With PBEsol at r2SCAN's lattice, we obtain for a Li$_{\mathrm{Ga}}$ center in wurtzite gallium mononitride [P6$_{3}$mc] (charge 0, Cs but nearly C3v symmetry) an average distance between the defect Li atom and 2 neighboring N atoms of 1.995 Å.

Calculations on a C$_{\mathrm{Se}}$ center in alpha-arsenic(III) selenide (on the 4e site with 2 As neighbours at a mean 2.41 Å) with DD-RSH-CAM (remark: a lower state may be missing) yield a charge-state transition level (0/2-) referenced to the VBM of 1.75 eV and a charge-state transition level (0/2-) under the CBM of 0.44 eV.

Calculations on a Sn$_{\mathrm{Hf}}$ center in monoclinic hafnium dioxide [P2$_{1}$/c] (neutral) with r²SCAN yield a Sn displacement from the ideal lattice site of 0.06 Å.

With r²SCAN, we obtain for titanium disilicide [Fddd] (C54 structure, axes b < a < c, in shear on (001) along [010], other stresses relaxed) a strain perpendicular to the slip plane at a shear strain of 21% of 1.5 %.

Calculations on interstitial H in amorphous In-Ga-Zn-O with an In:Ga:Zn atomic ratio of 1:2:1 (171-atom sample no. 4, Fermi level at the conduction band minimum, against ½H2) with HSE06 (relaxed in HSE06) (remark: a learned potential made the glass; not checked against measurements; includes a lasting rearrangement of the glass) yield an E$_{form}$ at the most stable site (OH beside 2 trapped e⁻, q = -1) of 0.44 eV.

Calculations on the removal of one surface atom as H2O(g) on hydroxylated α-quartz SiO$_{2}$(0001) (9.7 geminal silanols/nm²) after adsorption of 0.7 HF/nm² (1.44 nm² cell) with HSE06//r2SCAN+rVV10 (remark: not checked against measurements; an upper bound) yield an E$_{removal}$ (easiest site found, any ligands from the surface) of 0.54 eV.

With rev-vdW-DF2, we obtain for substitutional Al at the Ti site 5.1 Å below the Si/Ti-terminated TiSi(210) surface (axes b < c < a) (remark: this method missed its lab check on pure metals) an energy to replace one titanium atom with aluminum using the elemental solids as reservoirs of 2.70 eV.

Calculations on the reaction CH$_{3}$C(CH$_{3}$)N* + O* → CH$_{3}$C(CH$_{2}$)N* + OH* on the Co(0001) surface with rev-vdW-DF2 (remark: this method missed its lab check) yield a barrier height from the separately adsorbed reactants of 1.01 eV.

With scalar-relativistic LDA, we obtain for an isolated neutral P–Bi atom pair (lowest electronic state found, relative to the separate atoms) (remark: not checked against measurements) a two-body interaction energy at 0.3 Å separation of 7367.7 eV, a two-body interaction energy at 0.35 Å separation of 4984.1 eV, a two-body interaction energy at 0.4 Å separation of 3480.6 eV, a two-body interaction energy at 0.45 Å separation of 2485.8 eV, a two-body interaction energy at 0.5 Å separation of 1816.9 eV and a two-body interaction energy at 0.6 Å separation of 1036.1 eV.

With LAK on r2SCAN geometries, we obtain for SnO2 (P42/mnm) with Ta on 6.25% of the Sn sites (1.7×10²¹ cm⁻³) (periodic array of neutral dopants, at the undoped r2SCAN lattice, no spin-orbit coupling) (remark: the same calculation in HSE06 missed its lab check; the band is ill-defined, so it's taken as rigid; the Fermi level is uncertain; dopant states pin the Fermi level, so the carrier count is an estimate) an ε$_{F}$ − ε$_{v}$ of 3.706 eV and an absorption-edge blueshift of 1.725 eV.

Calculations on the gas-phase fragmentation of precursor ion W(CO)$_{4}$(PH$_{3}$)⁺ to product ion W(CO)$_{4}$⁺ and neutral PH$_{3}$ with ωB97M-V//ωB97X-D3(BJ) (remark: not checked against measurements; far from the other functionals) yield a dissociation energy D_0 of 2.04 eV.

With r²SCAN, we obtain for wurtzite GaN alloyed with Ca and Zr at 8.33% and 8.33% of the cation sites, respectively (stress-free, one quasi-random Ga40Ca4Zr4N48 cell) (remark: not checked against measurements) a k_t² of 3.3 %.